First-principles data

| compound | symmetry | case | functional | result | lab value |
|---|---|---|---|---|---|
| K4OBr2 | I4/mmm | +1% uniaxial strain along [110] | r2SCAN | lattice parameter a 5.161 angstrom; c-axis lattice parameter 16.50 angstrom; mass density 2.510 g/cm3; avg. NN distance r_NN 2.782 angstrom; shortest Br–neighbor distance in the first coordination shell 3.323 angstrom; maximum distance from Br to its first-shell neighbors 3.680 angstrom | unstrained K4OBr2 (anti-K2NiF4 type, I4/mmm): a = 5.145, c = 16.527 Å |
| Sc2RuAu | Pm-3m | - | TASK | D(E) averaged from about 0.4 eV below to about 0.4 eV above E_F 0.466 states/eV per atom | - |
| ordered Zr0.5Ti0.5Si0.5Ge0.5 | Pmmm, #47 | - | PBEsol | V/N 16.5 Å3/atom | - |
| ZrCo5 | F-43m | - | LDA (VWN) | net magnetization 1.02 Bohr magnetons per atom | - |
| CoTeCl | C2/m | - | MS-B86bl | theoretical bandgap 0.99 eV | - |
| Ni6PdFe | P4/mmm, #123 | - | PBEsol | net magnetization 0.83 Bohr magnetons per atom | - |
| ZnGeSb2 | R3m, #160 | - | PET-OMAD-S (machine-learned potential) | enthalpy of formation 0.06 eV/atom | - |
| CdMoNbC | P-3m1, #164 | - | HSE06 | theoretical bandgap 0.00 eV | - |